First-principles data

Within RPBE on r2SCAN+rVV10 geometries, a shorted capacitor of polar (Pca21) Hf0.5Zr0.5O2 (111) between Rh(111) electrodes (6 cation planes thick, ordered alloy, fcc Rh strained to fit the film, abrupt single-domain model, polarization counted from cubic fluorite, polarized from bottom to top, with one O vacancy just above cation plane 1 from the bottom (by its place in the cubic fluorite), on a site that is threefold in the bulk, one per 45 Å², neutral cell) (remark: not checked against measurements; the vacancy moved to another sort of site, and these values are for that one) is found to have a vacancy creation energy referred to O2 at 0 K, with no correction of 2.60 eV.
Within r2SCAN+rVV10, a short-circuited W(110)/wurtzite AlN(0001)/W(110) capacitor (8 cation planes thick, bcc W strained to fit the film, abrupt single-domain model, polarized from bottom to top, with one N vacancy in the outermost layer at the bottom interface, one per 42 Å², neutral cell) (remark: not checked against measurements) is found to have a vacancy creation energy referred to N2 at 0 K, with no correction of 3.14 eV, a Bader electron transfer from the defect to the bottom electrode atoms of 0.86 and an electron donation from the defect to the top electrode (TE) atoms by Bader partitioning of 0.03.